Computed values

Compound	Space group	System	Functional	Remark	Result
H-adsorbed Cu(111) (θ = 13.7 H/nm², initially adsorbate-free surface)	-	removal of one surface atom as CuH(g), 0.66 nm² cell	r²SCAN+rVV10	not checked against measurements; an upper bound	removal energy of the most easily removed site found, with surface species providing any ligands 4.61 eV
CO2 adsorbed on Ni(111)	-	-	rev-vdW-DF2	this method missed its lab check	energy of adsorption (negative = exothermic) -0.15 eV; formation energy (gas-phase references: H₂O, CH₄, H₂) 1.83 eV
amorphous InGaZnO₄ with a low mass density of 4.75 g cm⁻³	-	O atom (neighbours Zn at 1.96 Å (which has 4 O), In at 2.28 Å (5 O), In at 2.30 Å (6 O), In at 2.31 Å (3 O); 3.04 Å from the defect) at an O vacancy holding one H (charge -1; as H on metal; the missing O was bonded to 2 In and 1 Zn; nearest metals In at 1.4 Å, In at 2.4 Å, Zn at 2.6 Å, Ga at 3.1 Å and In at 3.7 Å)	LAK on r²SCAN geometries	such values missed their lab check; a learned potential made the glass; metals trap two of the electrons, and in HSE06 such forms are almost never as stable as charge +1; the sign means little, as η is near 1	¹⁷O quadrupole coupling constant (C_Q) -1.98 MHz; EFG asymmetry parameter η 0.86
PhSH adsorbed on Co(0001), with a full layer of H in fcc hollows	-	coverage 1.19 per nm², intact	vdW-DF2	not checked against measurements	adsorption energy, defined as E(adsorbate/surface) − E(surface) − E(free adsorbate) -0.56 eV
gaseous GaF(OH)2	-	name: fluorodihydroxogallium	ωB97M-V//ωB97X-D3(BJ)	not checked against measurements	vertical ionization potential 12.16 eV; adiabatic ionization energy (AIE) 11.34 eV; vertical first electron affinity 0.00 eV; adiabatic electron affinity E_ea 0.94 eV; vertical photodetachment energy of the anion 2.35 eV
HF(ads) → F(ads) + H(ads) over Ru(0001) at 3.9 nm⁻² CO precoverage	-	1.02 nm² cell	harmonic transition-state theory on r²SCAN+rVV10//rev-vdW-DF2	the same calculation in rev-vdW-DF2 missed its lab check on clean surfaces' barriers	log10 k_fwd (s⁻¹) at 200 °C 8.8; log10 k_fwd (s⁻¹) at 300 °C 9.5; log10 k_fwd (s⁻¹) at 400 °C 10.1; log10 of the reverse reaction rate per site in s⁻¹ at unit coverages and 300 °C 2.5
clean W(110)	-	C atom (in C10H10Hf; bonded to H and 2 C, and to 2 W of the surface; one of 2 alike) of reacted HfCp2Me2 (split into C10H10Hf (on W) and 2 × CH3 (on W)), coverage 0.88 per nm²	PBEsol ΔSCF on r²SCAN+rVV10 geometries	its lab check passed, but had no case like this; other products may be lower	carbon 1s electron binding energy below the Fermi level after calibration against a single experimental peak 284.69 eV
Ag	Fm-3m	P on Ag's site at the top of the slip by 1/6[11-2] on (111)	DFT (r2SCAN)	not checked against measurements	E_seg at the site nearest the fault plane, negative for binding -0.064 eV; Δγ per 1% of sites (dilute random solution estimate) -2.9 mJ/m²
α-cristobalite SiO2(101) with 4.9 Si-CH3 per nm²	-	band of the Si-C stretch of CH3 bonded to Si (mixed with the motion of the slab's own bonds; 8 modes per cell), 1.6 nm² cell	DFT (PBEsol)	not checked against measurements; less sure, as it couples to atoms that were held	IR intensity per cell with the field normal to the surface 40 km/mol
beta-Si₃N₄	-	O–C defect pair (Oᵢ–C_N), charge +2, spin 1/2, on the N site with 3 Si at a mean 1.73 Å, about C1 symmetry, nucleus: Si with 4 N at 1.71 to 1.94 Å, 2.79 Å from the atom with the most spin	hybrid DFT (HSE06)	the isotropic part lacks core polarization	²⁹Si principal hyperfine coupling constant (smallest in magnitude) -52.1 MHz; ²⁹Si hyperfine parameter A_2 (principal values ordered by magnitude) -52.5 MHz; ²⁹Si principal hyperfine coupling constant of largest magnitude -66.0 MHz
CF₂O* on Rh(211)	-	-	detailed balance with unit sticking on r²SCAN+rVV10//rev-vdW-DF2	the same calculation in rev-vdW-DF2 missed its lab check on binding energies; some starts fell apart, so it may be short-lived; the slab's lower magnetic state isn't used	log10(k_des/s⁻¹) at 200 °C 5.2; log10(k_des/s⁻¹) at 300 °C 7.3; log10(k_des/s⁻¹) at 400 °C 8.7
extra O atom at an interstitial site in a stack of amorphous ZrO₂ between TiN(001) electrodes	-	3.2 Å inside the electrode from interface 1, 8.6×10¹³ per cm²	LAK	one site in one model; the oxide holds a little charge at the Fermi level; only its sign was checked against measurements	shift in electron barrier height (positive if the EWF increases) -0.03 eV
Al(acac)(CH3) adsorbed on Al-terminated θ-CuAl2(001) precovered with 10.9 O per nm²	-	1.46 nm² cell, acac: acetylacetonate	RPBE//rev-vdW-DF2	the same calculation in rev-vdW-DF2 missed its lab check on clean surfaces; the surface itself rearranges; the layer rearranges into a lower form than its reference; the layer has a lower arrangement that the search missed; may include a further rebuilding of the surface; it binds differently on the clean surface	adsorption energy difference from the bare surface (positive if weaker) -0.30 eV
hydroxylated α-Al2O3(0001), with 15.3 bridging OH per nm²	-	etch step *Al + *OH + HF(g) + NH3(g) → *Al-F + H2O(g) + NH3(g) (HF turning OH into H2O, with NH3 as the proton's relay), 1.37 nm² cell	ωB97M-V//r²SCAN+rVV10	not checked against measurements; a surface atom is also pulled from its site	ΔE_r from isolated reactants to desorbed products 1.73 eV; reaction energy to the adsorbed products, referenced to the separated reactants, excluding desorption 0.09 eV
Mo at the Te position paired with a vacancy of Te across the layer in a free-standing 2H-MoTe₂ monolayer	-	-	r²SCAN+rVV10	-	q at E_F = E_VBM + E_g/2 0.00 e
Os lattice-matched in-plane to an Pt(111) substrate	-	-	r²SCAN+rVV10	-	in-plane biaxial strain relative to the film's own bulk hcp (0001) (positive = tensile) 1.7 %
pair of neutral Se and Ru atoms in vacuum	-	lowest electronic state found, head-on collision, by centre-of-mass energy	scalar-relativistic PBE0	not checked against measurements	r_min at 1000 eV 0.632 Å; r_min at 3000 eV 0.457 Å
polar o-phase (Pca21) HfO₂ (111) film with 2 layers of metal ions and vacuum on both sides	-	polar axis c, with 4 × (O replaced by 2 F) on each face per 45 Å² cell, faces named by its polarization as cut	r²SCAN+rVV10	not checked against measurements	E(parent bulk) − E(monoclinic P21/c bulk) 44.8 meV per cation
Pca2₁ HfO₂ with 12.5% Ce on the cation sites	-	(111) film at +2% biaxial strain, one quasi-random Hf28Ce4O64 cell	r²SCAN+rVV10	-	volume per cation 34.95 Å³; average anion off-centering along the polar direction, relative to the fluorite sites 0.248 Å; σ_∥ (mean in-plane stress, tensile positive) 6.7 GPa
gas-phase dissociative electron attachment e⁻ + Sn(nBu)Cl3 → Sn(nBu)Cl2 + Cl⁻	-	-	ωB97M-V//ωB97X-D3(BJ)	not checked against measurements	thermochemical onset at 0 K 0.21 eV
Zr-doped wurtzite Al₀.₇₅Sc₀.₂₅N with Zr on 6.25% of cation sites and charge-compensating vacancies on 2.08% of cation sites	-	(0001) film at +2% biaxial strain, one quasi-random Al32Sc12Zr3N48 cell, single domain	DFT (PBEsol)	not checked against measurements	piezoelectric modulus e31 -0.70 C m⁻²; piezoelectric modulus e15 -0.10 C m⁻²; clamped-film piezoelectric coefficient e31,f -4.73 C m⁻²
In₂O₃ (bixbyite), (111) surface, no adsorbates	-	reaction InCl3(CH3CN)* + 3 H* (on O) → In vacancy holding 3 H + InCl3(CH3CN)(g) at a top In atom (originally bonded to 5 O), 1.78 nm² cell	HSE06-D3(BJ)//r²SCAN+rVV10	not checked against measurements; a state may be metastable; the last uptake includes an O atom's return to its site	desorption energy of the volatile etch product 2.97 eV
Ge-substituted GaAs (F-43m, As-site dopant fraction 6.25%, dopant concentration 1.4×10²¹ cm⁻³)	-	periodic array of neutral dopants, at the undoped r2SCAN lattice, no spin-orbit coupling	TASK on r²SCAN geometries	not checked against measurements	relative band velocity at E_F (doped/undoped, with the dopant-array band-folding correction) 1.03; unfolded-band spectral weight at k_F 77 %; fraction of the band's weight on germanium at the Fermi surface 13 %; wavefunction weight of the undoped band on the replaced atom at k_F 4.5 %
CH₃C(CH₂)CH₂ adsorbed on Si-terminated t-MoSi₂(112)	-	-	rev-vdW-DF2	-	shortest C-Si distance (adsorbate C, surface Si) 1.95 Å; d_max(C-C) within the adsorbate 1.55 Å
the aqueous half-reaction [SnF2(OH)4]²⁻ + 2 H⁺ + 2 e⁻ ⇌ [SnF2(OH)2]²⁻ + 2 H2O	-	-	PBE0-D3(BJ)/SMD//B3LYP-D4 with 12 explicit outer waters	the method's mean absolute error on like measurements is 0.19 V	standard potential E° vs. SHE 0.08 V
gas-phase ion-pair formation e⁻ + AlH(NMe3) → Al(NMe3)⁺ + H⁻ + e⁻	-	-	PBE0-D3(BJ)//ωB97X-D3(BJ)	not checked against measurements	thermochemical onset at 0 K 7.08 eV
one Ni atom on free-standing monolayer 1H-MoS2 with one S vacancy in the upper face, at 2% biaxial tension	-	where it lands from below	r²SCAN+rVV10	this method missed its lab check	z coordinate relative to the sheet's mid-plane -2.46 Å
gaseous pyridazine⁺	-	doublet, cation of: pyridazine	ωB97X-D3(BJ)	-	carbon–hydrogen bond length 1.084 Å; minimum C-C bond length 1.388 Å; largest bonded C–C distance 1.395 Å; carbon–nitrogen bond length 1.332 Å; N–N interatomic distance 1.208 Å
Ge-Si bond oxidation in an aqueous medium with H₂O₂ as the oxidizing agent (SiGe represented by a GeH(SiH₃)F-SiH₃ cluster)	-	3 further explicit waters, etchant at 1 mol/L, multistep oxidation	ωB97M-V/SMD//B3LYP-D4	this method missed its lab check	E_elec(RC) rel. to isolated reactants -33.6 kJ mol⁻¹; electronic energy of the first transition state (Si–O bond formation with 2 hydrogen transfers) with respect to the isolated reactants 27.1 kJ mol⁻¹; electronic energy of the first intermediate relative to the separated reactants (with the bond whole) 24.4 kJ/mol; electronic energy of the second intermediate relative to the separated reactants (with the bond broken and nothing in its place) 14.8 kJ/mol; electronic energy of the third transition state relative to the separated reactants (Ge-O forms, O-O breaks and 2 H transfers) 44.0 kJ/mol; electronic energy of the post-reaction complex with respect to the separated reactants -484.8 kJ mol⁻¹
Al(CH₃CH(CH₂)CH₃)F* → AlF* + CH₃CH(CH₂)CH₃* on the Al-terminated RuAl(100) surface	-	-	harmonic transition-state theory on r²SCAN+rVV10//rev-vdW-DF2	the same calculation in rev-vdW-DF2 missed its lab check on barriers	log10 k_fwd (s⁻¹) at 200 °C 2.1; log10 k_fwd (s⁻¹) at 300 °C 4.0; log10 k_fwd (s⁻¹) at 400 °C 5.3; log10 of the reverse reaction rate per site in s⁻¹ at unit coverages and 300 °C 9.2
gaseous GaMe2(NH3)	-	name: amminedimethylgallium	ωB97X-D3(BJ)	-	Ga Hirshfeld charge 0.18 e; sum of Hirshfeld atomic charges within each CH3 ligand -0.22 e; Hirshfeld fragment charge of the coordinated ammonia molecule 0.26 e; spin population (Hirshfeld) of the gallium atom 0.75; Hirshfeld spin population ρ_spin of each coordinated methyl group 0.1; Hirshfeld spin population of the ammine ligand 0.05
LaAlGe	I4₁md	r2SCAN structure	hybrid DFT (HSE06)	its Fermi surface is small, so slight doping could change this greatly; this method found a gap on its coarse mesh, which may be false	ρλ along the a axis at constant λ 138 ×10⁻¹⁶ Ω m²; ρλ along the c axis at constant λ 204 ×10⁻¹⁶ Ω m²; ρλ (constant λ, from direction-averaged σ) 155 ×10⁻¹⁶ Ω m²